Simulation summary

At the ωB97M-V/SMD//B3LYP-D4 with no outer waters level, [As(PO₄)(OH)₂]²⁻ in aqueous solution (trigonal pyramidal, singlet, ligand bound by 1 phosphoryl O; ligand, in any protonation state: phosphate) shows a Wiberg bond order from As to the ligand's phosphoryl O of 0.76 and a Wiberg bond order from As to hydroxide of 0.81.